Computed values

formula	space group	system	theory	lowest of the three local vibrational mode energies of F (host atoms fixed) [meV]	second-lowest of the three local vibrational mode energies of F (host atoms fixed) [meV]	ħω_max of the three F modes (fixed host) [meV]
Mo3Al	Pm-3n, #223	V_Mo–F complex, F coordinated by 1 Al and 2 Mo	r2SCAN meta-GGA	29	35	39